Y₄Rh (space group I4̄2d, #122) / DFT (r2SCAN) (remark: doubtful) / DOS near E_F (about ±0.4 eV) 0.944 states/eV per atom / electron spin polarization in an energy window around E_F 7.79 % / largest local magnetic moment (spin contribution) 0.080 μB
NbW4Mo5 (space group P4/mmm) / DFT-PBEsol / DOS near E_F (about ±0.4 eV) 0.529 states/eV per atom
Sc₂SbSe (space group Pnma, #62) / SG4 / DOS near E_F (about ±0.4 eV) 0.509 states/eV per atom
A15 Cr₃Ge, Sb-on-Ge substitution, on 1 of 8 sublattice sites / r2SCAN+rVV10+SOC / DOS near E_F (about ±0.4 eV) 0.739 states/eV per atom
Mn₂FeSi (space group I4/mmm, #139) / DFT-PBEsol (remark: doubtful) / DOS near E_F (about ±0.4 eV) 0.925 states/eV per atom / electron spin polarization in an energy window around E_F 72.99 % / largest local magnetic moment (spin contribution) 2.329 μB
Ta₆Nb (space group R3̄, #148), neutral Nb-on-Ta antisite, 35-atom simulation cell / MS1 / DOS near E_F (about ±0.4 eV) 1.354 states/eV per atom
RuCo₆Zn (space group P4/mmm, #123) / DFT (r2SCAN) / DOS near E_F (about ±0.4 eV) 0.820 states/eV per atom / electron spin polarization in an energy window around E_F -46.43 % / largest local magnetic moment (spin contribution) 1.897 μB
Co3Si (space group P63/mmc), V substituting for Co, 1 in 18 / mBEEF / DOS near E_F (about ±0.4 eV) 0.847 states/eV per atom